[PET-MAD-S 1.6+D3(BJ) (machine-learned potential)] SrAl₂S₂Se₂ [#66]: formation enthalpy = -1.63 eV per atom
[PET-OMat-S (machine-learned potential)] ZrMo₂N₃ [#123]: formation enthalpy = -0.68 eV per atom
[rVV10] PbCl4 [I-42m]: formation enthalpy = -0.77 eV per atom
[DFT-HSE06] ordered Sc₀.₆₂₅Ga₀.₃₇₅N [#71]: formation enthalpy = -1.28 eV per atom
[DFT-r2SCAN] Ga3Al3P5As [P3m1]: formation enthalpy = -0.60 eV per atom
[rVV10] VZr₂Se₅S [#8]: formation enthalpy = -1.10 eV per atom
[RPA@r2SCAN] Sr3CaO4 [Pm-3m]: formation enthalpy = -3.05 eV per atom
[r2SCAN+D3(BJ)] SrLa₂Se₄ [#227] (remark: doubtful: it includes the strain energy of another functional's geometry): formation enthalpy = -2.25 eV per atom
[r2SCAN+SOC] o-Zr₃N₄ (remark: doubtful: it includes the strain energy of another functional's geometry): formation enthalpy = -1.81 eV per atom
[r2SCAN+D3(BJ)] SbAs₃O₂S₄ [#8]: formation enthalpy = -0.45 eV per atom
[DFT-r2SCAN] NaBeAs [#187]: formation enthalpy = -0.52 eV per atom
[DFT-HSE06] ZrTi2C [Cmmm]: formation enthalpy = -0.51 eV per atom